Computed values

r²SCAN run on CaMg(AsO4)F (C2/c) finished: static permittivity = 10
r2SCAN+U run on YCoTeO₆ (P3̄1c, no. 163) finished: static permittivity = 12
r2SCAN and r2SCAN+rVV10 run on ε-MoO₃ finished: static permittivity = 16 [measured: MoO3 (Pnma): static permittivity = 18 (298 K, at 1-40 kHz)]
r2SCAN and r2SCAN+rVV10 run on RbAuBr₄ (P2₁/c, no. 14) finished: static permittivity = 6
r2SCAN+U+rVV10 and HSE06 run on TiSbS₃ (Pnma, no. 62) finished: static permittivity = 24
r²SCAN run on Na₂SiO₃ (Cmc2₁, no. 36) finished: static permittivity = 5
r²SCAN run on Mg₃ZnO₄ (Cm, no. 8) finished: static permittivity = 6
r²SCAN run on Ca₂(SO₃)₂·H₂O (Pbcn, no. 60) finished: static permittivity = 7
r2SCAN and r2SCAN+rVV10 run on BiAlTe₃ (P2₁/m, no. 11) finished: static permittivity = 24
r2SCAN and r2SCAN+rVV10 run on TlPb₂Cl₅ (P2₁/c, no. 14) finished: static permittivity = 27
r2SCAN+U and HSE06 run on ZnNiSi2O6 (C2/c) finished: static permittivity = 7
r2SCAN+U and HSE06 run on Cu₂NiSiO₅ (C2/m, no. 12) finished: static permittivity = 8
r²SCAN run on ZnBe2S3 (Fdd2) finished: static permittivity = 8
r2SCAN and r2SCAN+rVV10 run on In₄S₃ (Pnnm, no. 58) finished: static permittivity = 25
r²SCAN run on LaHfF₇ (P2₁, no. 4) finished: static permittivity = 8
r²SCAN run on ZnAlPS (R3m, no. 160) finished: static permittivity = 9
r2SCAN and r2SCAN+rVV10 run on Se2F (P1) finished: static permittivity = 13
r²SCAN run on SrGe₄O₉ (P321, no. 150) finished: static permittivity = 12
r2SCAN+U and HSE06 run on olivine CoPO₄ finished: static permittivity = 14
r2SCAN+U and HSE06 run on BaMo(BO₃)₂ (P1̄, no. 2) finished: static permittivity = 12
r2SCAN+U and PBEsol+U run on BaV₄O₉ (P2/c, no. 13) finished: static permittivity = 18
r²SCAN run on Ba₃(BO₃)₂ (R3̄c, no. 167) finished: static permittivity = 11
r2SCAN+U+rVV10 and HSE06 run on Mn(H₂PO₄)₂·2H₂O (P2₁/c, no. 14) finished: static permittivity = 6
r2SCAN+U and HSE06 run on SrLa₃Mn₃CrO₁₂ (R3, no. 146) finished: static permittivity = 32